compound  system  method  remark  result
free-standing (110) slab of tetragonal (P42/nmc) HfO2 with 6 cation layers  Miller indices referred to a 3.6 × 3.6 × 5.2 Å cell, 1 HCl adsorbed per 26 Å² surface cell on each side  one-shot HSE06 on r²SCAN+rVV10 orbitals and geometries  not checked against measurements; the film left that phase as it relaxed, and what it became depends on the search; the bare film was held to its symmetry  integral adsorption energy per HCl, starting from the uncovered film (negative for exothermic uptake) -3.037 eV
a free-standing (001) film of 2 cation layers cut from polar orthorhombic (Pca21) ZrO2  polar axis c, with 2 H2O taken up on each face and 1 × (H⁺ taken off on the positive face and H⁺ added on the negative face) per 27 Å² cell  one-shot HSE06 on r²SCAN+rVV10 orbitals and geometries  not checked against measurements; rough, as the bare film leaves this phase  reaction energy ΔE_rxn for H2O uptake (per cell, bare-film reference, negative if downhill) -4.182 eV
free-standing Hf0.5Zr0.5O2 slab (parent phase: polar orthorhombic Pca21, orientation: (011), cation layers: 8)  polar axis c, Hf and Zr in alternate planes, in-plane lattice relaxed, with areas as cut, with 1 × (OH⁻ added on the positive face and H⁺ added on the negative face) per 37 Å² cell  HSE06 on r²SCAN+rVV10 geometries  not checked against measurements; rough, as the bare film leaves this phase  total-energy change per pair of compensating surface charges, relative to the bare film, with H2O consumed (negative if favored) 0.649 eV